Calculated properties

Q: What does PET-OMAD-S (machine-learned potential) give for Cd3MgZn2Se5Te (Cm) (+1.5% shear strain between [100] and [010])?
A: The E(ε) − E(0) is 0.259 meV/atom and the tangential stress is 0.196 GPa.

Task: estimate the MACE-MPA-0 (machine-learned potential) result for HfZrB (P2/m, #10) ((001) biaxial strain, ε = +0.8%).
Answer: cell volume per atom 16.8 Å3/atom

Task: estimate the PBEsol result for hcp Ni (P6_3/mmc, #194).
Answer: transverse sound velocity v_t of the polycrystalline aggregate 3.078 km/s and θ_D^el 470.6 K
As measured, Ni (Fm-3m) has a transverse speed of sound of 3 km/s (isotropic). As measured, Ni (fcc, Fm-3m) has a Debye temperature of 450 K.

Task: estimate the r2SCAN result for Cd2InTaO6 (R3, #146).
Answer: E_f -2.08 eV atom⁻¹

Task: estimate the BEEF-vdW result for CrPt4AuP (P4/mmm, #123) (in the unit cell of CrPt4CoP).
Answer: electronic DOS in a window of about ±0.2 eV centered on the Fermi energy 0.669 states/eV per atom, spin polarization near the Fermi level 65.66 % and max. atomic spin moment m_s 3.388 Bohr magnetons

Q: What does PBEsol give for CoCr2Se4 (C2/m) (+3% biaxial strain in the (001) plane)?
A: The electronic DOS in a window of about ±0.2 eV centered on the Fermi energy is 0.417 states/eV per atom, the spin polarization near the Fermi level is 66.27 %, the max. atomic spin moment m_s is 2.860 Bohr magnetons, the E(ε) − E(0) is 13.01 meV/atom and the average in-plane stress (tensile positive) is 3.968 GPa.

Q: What does r2SCAN give for ScCuGa2 (Cmcm)?
A: The unit-cell edge length a is 4.102 Å, the length of lattice vector b is 9.701 Å, the cell parameter along the c axis is 6.379 Å, the density is 6.488 g/cm3 and the mean NN distance is 2.574 Å.

Task: estimate the SG4 result for YScTe (P4/nmm, #129).
Answer: single-crystal elastic constant C33 129.2 GPa, single-crystal elastic constant C44 43.63 GPa, polycrystalline Poisson's ratio ν (Hill average) 0.286, longitudinal sound speed in the polycrystalline material 4.576 km/s, transverse sound velocity v_t of the polycrystalline aggregate 2.505 km/s and θ_D^el 287.7 K

Q: What does r2SCAN+rVV10 give for TiSnS2Se2 (P-3m1, #164) (remark: doubtful: the gap is so narrow that the bands may be inverted)?
A: The average electron effective mass is 0.82 m_e.

Q: What does mBEEF give for IrSiP (Pmn2_1, #31) ((010) biaxial strain, ε = -0.75%)?
A: The cell volume per atom is 14.6 Å3/atom.

Q: What does PBEsol give for VTi2Si2C5 (P3m1)?
A: The net magnetization is 0.01 μ_B/atom.

Task: estimate the r2SCAN result for Sc2MnNi2 (Immm, #71) (remark: not the ground state).
Answer: cell volume per atom 16.2 Å3/atom